YScAg2 (Fm-3m)
functional: DFT (PBEsol)
DOS near EF (about ±0.2 eV): 0.748 states/eV per atom
average Fermi velocity: 4.280 10⁵ m/s
unscreened plasma energy averaged over polarisation directions: 4.632 eV
direction-averaged resistivity scaling figure of merit (ρ0λ): 12.13 10⁻¹⁶ Ω m²

ZnSiN2 (#160), at 10 GPa
functional: PET-OMAD-S+D3(BJ) (machine-learned potential)
volume per atom: 9.8 A^3/atom

Ag4Cl3Br (#221)
functional: vdW-DF-cx
volume per atom: 21.1 A^3/atom

Fe2CoNi3 (P2/m), on the lattice of Fe2CoPt3
functional: DFT (PBEsol)
net magnetization: 1.62 μB/atom

Ba4PI4Br (#12), -0.8% biaxial strain in the (100) plane
functional: DFT (PBEsol)
volume per atom: 43.5 A^3/atom

HfPtO4 (#109)
functional: r2SCAN meta-GGA
mass per unit volume: 10.27 g/cm3
average nearest-neighbour interatomic distance: 2.012 Å
unit cell dimension a: 6.678 Å
unit cell dimension c: 6.349 Å
average of the 6 shortest interatomic distances from the Hf site: 2.066 Å

Cu2AuIn2 (#156)
functional: PET-OMat-S (machine-learned potential)
Hill-averaged shear modulus GH: 24.15 GPa
E_VRH: 65.94 GPa
C11: 110.3 GPa
C12: 78.39 GPa
C13: 46.75 GPa
C33: 172.3 GPa

Pt7Ni2 (#162), +2.4% biaxial strain in the (11-20) plane
functional: r2SCAN meta-GGA
softest optical mode frequency at q = 0 (negative if unstable): 53.84 cm⁻¹

Ca2Tl3Al (#8)
functional: r2SCAN meta-GGA
mass per unit volume: 7.353 g/cm3
average nearest-neighbour interatomic distance: 2.980 Å
unit cell dimension a: 11.59 Å
cell length b: 4.829 Å
unit cell dimension c: 7.743 Å
β (conventional cell): 131.3 °

clinosafflorite (CoAs2)
functional: r2SCAN meta-GGA
Hill-averaged shear modulus GH: 104.2 GPa
E_VRH: 251.3 GPa
νH: 0.207
aggregate compressional wave velocity VP: 6.109 km/s
S-wave velocity of the polycrystalline material: 3.715 km/s

LaVO4 (#125), at 1.5 GPa
functional: r2SCAN meta-GGA
enthalpy relative to the I41/amd phase: 52.18 meV/atom

AgInSe2 (#156)
functional: DFT (PBEsol)
mass per unit volume: 5.735 g/cm3
average nearest-neighbour interatomic distance: 2.578 Å
unit cell dimension a: 4.287 Å
unit cell dimension c: 6.924 Å
shortest Ag–X distance (X any atom): 2.542 Å
experiment: AgInSe2 (chalcopyrite, I-42d): density 5.81 g/cm³ (X-ray)